Simulation summary

* As3 B2 In2 P1 (Fmm2, no. 42): GGA-PBE DOS within ~0.4 eV of E$_{F}$ 0.101 states/eV per atom, alloy formation enthalpy from the P-4m2 parent compounds InBAs$_{2}$ and InBP$_{2}$ 2.175 meV atom⁻¹
* S2 Ti1 (P-3m1, no. 164), 2D slab, number of layers: 5: WC DOS within ~0.2 eV of E$_{F}$ 0.184 states/eV per atom
* Ni2FePt (P4/mmm): GGA-PBE DOS within ~0.4 eV of E$_{F}$ 0.912 states/eV per atom, spin polarisation near the Fermi level -50.22 %, largest local magnetic moment (spin contribution) 2.984 Bohr magnetons
* pyrite-type MgTe$_{2}$ (Pa-3, no. 205): r²SCAN electron effective mass m* 0.51 m0
* Nb1 O8 Sc1 Si2 (I-4m2, no. 119): r²SCAN calculated largest E$_{g}$ near the Fermi energy 3.236 eV, calculated E$_{LUMO}$ − E$_{HOMO}$ 3.236 eV
* Al1 La1 O4 Sr1 (I4mm, no. 107), N$_{O}$ (site 2 of 3), on 1 of 20 sublattice sites: vdW-DF-C09 total magnetization of the cell 1 Bohr magnetons, largest local magnetic moment (spin contribution) 0.780 Bohr magnetons
* Li4SSe (R-3m): GGA-PBE calculated smallest direct gap 3.561 eV
* ordered Si$_{0.5}$Sn$_{0.25}$Ge$_{0.25}$ (P-4m2, no. 115): optB86b-vdW calculated E$_{LUMO}$ − E$_{HOMO}$ 0.078 eV
* As2 B5 N3 (R3m, no. 160), B$_{As}^{0}$ (site 2 of 2), 40-site supercell: GGA-PBEsol DOS within ~0.4 eV of E$_{F}$ 0.057 states/eV per atom
* TaSSe (P63mc), sheet, 4 layers: DFT-LDA DOS within ~0.2 eV of E$_{F}$ 0.772 states/eV per atom
* ordered In$_{0.5}$Al$_{0.5}$N (P3m1, no. 156): GGA-PBE unit-cell edge length a 3.347 Å, lattice parameter c 16.41 Å
* Fe1 Ru1 Se2 Zr2 (R3m, no. 160), As$_{Se}$ (next to 3 Fe, 1 Ru and 6 Zr), As doping level: 25%: GGA-PBE unit-cell edge length a 4.224 Å, lattice parameter c 20.81 Å, avg. dopant–NN distance (10 neighbors) 2.798 Å, volumetric strain based on volume per atom 0.077 %